Calculated properties

Q: What does r2SCAN meta-GGA give for cubic TiVW$_{2}$ (111) in Fm$\bar{3}$m, #225?
A: The E$_{vac}$ − E$_{F}$ is 3.88 eV.